Simulation summary

Q: What does r2SCAN-D4//ωB97X-D3(BJ) give for the reaction IrCl2Br2(g) + e⁻ → IrCl2Br⁻(g) + Br(g) (remark: not checked against measurements; a ground state's spin is unsure)?
A: The Eth (thermochemical, 0 K) is -1.13 eV.

Q: What does PBE0-D3(BJ) give for the gas-phase reaction SiCl2I2 → SiCl2 + I2?
A: The transition-state imaginary frequency, given as a positive number is 342 cm-1, the shortest Si-I distance in the transition state (breaking bond) is 2.640 Å, the longest Si-I distance in the transition state (breaking bond) is 3.860 Å and the transition-state I–I distance for the bond being formed is 2.864 Å.

Task: estimate the HISS result for an interstitial H defect in the near-interface region of a HfO2/SiO2/Si0.75Ge0.25(001) stack with the Si0.75Ge0.25 strained to match Si (0.7 Å into the amorphous SiO2 from interface 4, the lower (001) face of Si0.75Ge0.25 against SiO2, bonded to 1 O at charge +1, bonded to 1 Si at charge -1) (remark: one site in one model; not converged with the cell's size; its depth differs with its charge; the same calculation in HSE06 missed its lab check).
Answer: +1/-1 trap level above the Si0.75Ge0.25 valence band edge 0.30 eV

Task: estimate the r2SCAN+rVV10 result for WF6 adsorbed on a free monolayer of WS2 (coverage 0.72 per nm², intact) (remark: not checked against measurements).
Answer: adsorption energy (negative if bound) -0.29 eV

Task: estimate the HSE06-D3(BJ)//r2SCAN+rVV10 result for the reaction Mg* + Cl* + H2(g) → MgH* + HCl(g) at a top Mg atom (originally bonded to 5 Cl) on MgCl2 surface with (10-14) orientation (1.56 nm² cell) (remark: not checked against measurements).
Answer: ligand-uptake reaction energy 2.22 eV

Q: What does PBEsol ΔSCF on r2SCAN+rVV10 geometries give for a C atom (bonded to 3 H and Al; one of 3 alike) of intact adsorbed AlMe3 on TiN(111), with a full layer of O in the places of the next N, and H on one O in three (coverage 1.08 per nm²) (remark: not checked against measurements; an idealized termination; the hole is probably overscreened in this small cell)?
A: The ΔBE(C 1s) vs. C bonded to 3 H and Al in AlMe3(g) (adsorbate-free surface work function added) is -2.34 eV.

Task: estimate the ωB97M-V//ωB97X-D3(BJ) result for gaseous Si(CF3)Cl2 (name: dichloro(trifluoromethyl)silicon).
Answer: ΔE for cation relaxation from the neutral equilibrium structure -1.17 eV and ΔE_relax (anion, neutral geometry → anion geometry) -0.96 eV

Task: estimate the r2SCAN with semicore states result for an In atom (bonded to 6 O at 2.14 to 2.26 Å) in amorphous mixed oxide of indium, gallium and zinc in the atomic proportions 1:3:2 (defect-free, quenched sample 2) (remark: such values missed their lab check, which had only other elements; a learned potential made the glass).
Answer: ¹¹⁵In nuclear quadrupole coupling constant (C_Q) 137 MHz

Task: estimate the transition-state theory on r2SCAN+rVV10 (no better than guessing on published processes) result for the initial uptake of tricarbonyl(trimethylenemethane)ruthenium after the inhibitor N,N-dimethylaniline (100 Pa; a full layer wherever it stays) on Ru(0001) (clean) vs. a-SiO2 (4.1 OH nm⁻²) (precursor at 10 Pa) (remark: this method missed its lab check on sticking probabilities; first steps on ideal surfaces, not a film's selectivity; one patch of a glass that a learned potential made; the limits are for a further step that takes 1 s or no time; the reference surface relaxed to a lower form; the slab has a lower form; this approach missed its lab check on selectivity; uptake on Ru(0001) is rough).
Answer: lower limit of log10 of the uptake-rate ratio Ru(0001)/SiO2 at 250 °C -4.0, lower limit of log10 of the uptake-rate ratio Ru(0001)/SiO2 at 350 °C -3.3, maximum log10 ratio of uptake rates, Ru(0001) over SiO2, at 250 °C (upper bound) -2.5 and maximum log10 ratio of uptake rates, Ru(0001) over SiO2, at 350 °C (upper bound) 0.0

Task: estimate the a mean-field microkinetic model on rev-vdW-DF2 (worse than guessing on published processes) result for thermal (plasma-free) ALD of Ru on Ru(0001), RuOF4 + HCHO chemistry (doses: 10 Pa for 2 s then 100 Pa for 10 s, with 5 s purges) (remark: this model missed its lab check; depends on steps whose barriers are unknown; by-products leave only because the model's crowding weakens their binding; self-limited growth; the outcome rests on a by-product's vapour pressure, which is very unsure; growth may be false, as it's under a layer whose volatility is assumed).
Answer: net areal density of Ru atoms added per cycle at 100 °C 1.7 atoms/nm²

Q: What does rev-vdW-DF2 give for the reaction CH3C(CH)OH* → CH3C(C)OH* + H* on Ir(111) (remark: this method missed its lab check)?
A: The activation energy from the adsorbed reactant is 0.10 eV.

Q: What does r2SCAN+rVV10 give for the etch step (*Ge)SiCl3 → *GeCl + SiCl2(g) (SiCl2 leaving; once the site has reacted with 2 Cl2) on Si0.5Ge0.5(100)-2×1 with one Cl saturating the dangling bond of each dimer atom (at the Si that starts bonded to Cl at 2.07, Cl at 2.07, Cl at 2.08, Cl at 2.69 and Ge at 2.55 Å, whose 2.07 Å bond breaks, whose 2.55 Å bond breaks, 1.22 nm² cell) (remark: this method missed its lab check on barriers; includes the strain of a crowded layer; one random arrangement of the alloy)?
A: The Ea is 1.16 eV.

Task: estimate the r2SCAN+rVV10 result for SiH3Cl adsorbed on hydroxylated anatase TiO2(001), with 4.7 terminal OH per nm² (coverage 0.78 per nm², intact) (remark: not checked against measurements; partly dissociated, with a bond stretched by over 18%; the real surface's reconstruction is left out).
Answer: adsorption energy (negative if bound) -0.72 eV

Q: What does HSE06 (partly with r2SCAN force constants) + T-matrix and Boltzmann transport give for boron-site germanium in zinc blende BAs (charge +1, no free-carrier scattering, 1e20 defects/cm³) (remark: the same calculation in r2SCAN missed its lab check on dopants that give free carriers; from a small supercell, whose images affect the defect strongly)?
A: The κL (300 K, defect mass perturbation only) is 250 W/(m·K) and the lattice thermal conductivity at 300 K with defect scattering from force-constant changes only is 309 W/(m·K).

Task: estimate the rev-vdW-DF2 result for N at a subsurface interstitial site of Al-terminated RuAl(100) (1.4 N atoms/nm², most stable site 2.15 to 4.3 Å deep).
Answer: maximum displacement of the host atoms 0.40 Å and host-lattice distortion energy E_dist 0.97 eV

Task: estimate the PBEsol + dilute-defect thermodynamics with r2SCAN vibrations result for a zirconium antisite on the aluminum site in ZrAl3 in I4/mmm (site of multiplicity 4 and symmetry 4mm, D023 structure) (remark: not checked against measurements).
Answer: log₁₀ of the thermal-equilibrium defect concentration per lattice site at 400 °C at exact stoichiometry -11.6, log₁₀ of the thermal-equilibrium defect concentration per lattice site at 400 °C for an 0.2 at.% Al excess -21.7 and log₁₀ of the thermal-equilibrium defect concentration per lattice site at 400 °C for an 0.2 at.% Zr excess -2.7

Task: estimate the r2SCAN+rVV10 result for the reaction Ru(tmm)(CO)3 → Ru(tmm)(CO)2* + CO (Ru(tmm)(CO)3 = tricarbonyl(trimethylenemethane)ruthenium) at a full inhibitor layer of (dimethylamino)trimethylsilane (bound by SiMe3(NMe2) + H* → SiC3H9* + C2H7N; 2.7 per nm²) on a-Al2O3 with a surface OH coverage of 7.2 per nm² (1.11 nm² cell) (remark: not checked against measurements; a higher saddle may lie on the way; from a constrained structure, not a true saddle; one patch of a glass that a learned potential made; the slab has a lower form).
Answer: transition-state level, with the zero of energy at the separated reactants 2.58 eV, surface reaction barrier starting from the adsorbed state 3.24 eV and change in transition-state energy due to the inhibitor (inhibited − uninhibited, most favorable site on each) 1.79 eV

Task: estimate the r2SCAN result for an H atom (of a hydroxyl; nearest O at 0.989 and 1.73 Å; its O has Zn at 2.10 Å (which has 4 O), In at 2.16 Å (6 O), In at 2.25 Å (6 O)) at interstitial H (charge +1; as a hydroxyl; nearest metals Zn at 2.4 Å, Zn at 2.5 Å, Ga at 2.6 Å, In at 2.7 Å and In at 2.8 Å) in amorphous mixed oxide of indium, gallium and zinc in the atomic proportions 4:2:3 (remark: such values missed their lab check, which had only other elements; a learned potential made the glass).
Answer: ²H quadrupole coupling C_Q (eQV_zz/h) 0.215 MHz and EFG tensor asymmetry 0.03

Q: What does r2SCAN give for Si3N4 in P63/m (β-Si3N4-type structure, in tension along [10-10], other stresses relaxed)?
A: The transverse strain perpendicular to the loading direction and to [0001] at 22.5% tensile strain is -6.3 %.

Q: What does LAK on r2SCAN geometries give for a Zn atom (bonded to 5 O; 3.67 Å from the defect) at interstitial H (charge +1; as a hydroxyl; nearest metals In at 2.6 Å, Zn at 2.6 Å, In at 2.7 Å, In at 2.9 Å and In at 3.0 Å) in amorphous In-Zn-O with In:Zn = 1:1 (remark: such values missed their lab check; a learned potential made the glass; includes a lasting rearrangement of the glass)?
A: The ⁶⁷Zn NQCC (C_Q) is -26.3 MHz.

Task: estimate the scalar-relativistic r2SCAN result for an isolated pair of neutral C and N atoms (lowest electronic state found, head-on collision, by centre-of-mass energy) (remark: not checked against measurements).
Answer: distance of closest approach at 1000 eV 0.2044 Å and distance of closest approach at 3000 eV 0.1087 Å

Q: What does transition-state theory on RPBE//r2SCAN+rVV10 give for the reaction Si2H6(g) → SiH3* + SiH3* (dissociative adsorption) at neighbouring atoms of two dimers in one row (bare Si and bare Si) on otherwise H-covered Si(001)-2×1 (2.36 nm² cell) (remark: r2SCAN+rVV10 missed its lab check on barriers)?
A: The log10 of the gas-surface reaction rate in s⁻¹ per free site at a reactant gas pressure of 1 Torr and 400 °C is -2.7, the log10 of the gas-surface reaction rate in s⁻¹ per free site at a reactant gas pressure of 1 Torr and 600 °C is -1.5, the log10 of the gas-surface reaction rate in s⁻¹ per free site at a reactant gas pressure of 1 Torr and 800 °C is -0.8 and the log10 of the gas-surface reaction rate in s⁻¹ per free site at a reactant gas pressure of 1 Torr and 1000 °C is -0.3.

Q: What does r2SCAN+rVV10 + SOC give for phosphorus ad-atom on a free-standing single sheet of hexagonal BN (remark: the conduction band edge is a weakly bound state; such values missed their lab check)?
A: The transition level ε(+/0) measured down from the CBM is 4.90 eV and the transition level ε(0/-) measured down from the CBM is 1.69 eV.

Q: What does HSE06 give for interstitial Cr in wurtzite AlN in P63mc (in the lowest form on its migration path) (remark: a rival form or path lies close; not checked against measurements)?
A: The relaxation volume in charge state +3 with the Fermi level at the valence band maximum is 10.1 Å3 and the relaxation volume at charge +3, Fermi level at the bottom of the conduction band is 31.1 Å3.